According to rev-vdW-DF2, CHCHCHCCHCO* on Ir(111) has a smallest bond length between C of the adsorbate and Ir of the surface of 2.02 Å, a smallest bond length between O of the adsorbate and Ir of the surface of 2.17 Å, a r_max(C–C), adsorbate-internal bonds of 1.50 Å and a d(C–O) in the adsorbate of 1.30 Å.